DFT results

SiO2 on biaxially strained Si0.75Ge0.25(001) (in-plane lattice constant of Si), Si dangling bond (backed by two Si and one Ge, a model of the Pb1 centre) with added O near the interface, d_int = 1.0 Å (in Si0.75Ge0.25, from interface #1) by HISS (remark: one site in one model; a lower structure may be missing; the passivant also bonds to other atoms; its rebonding leaves an atom further out short of a bond; its depth differs with its charge; the same calculation in HSE06 missed its lab check) => (+1/0) charge transition level above the VBM of Si0.75Ge0.25 0.06 eV, (0/-1) charge transition level above the VBM of Si0.75Ge0.25 0.99 eV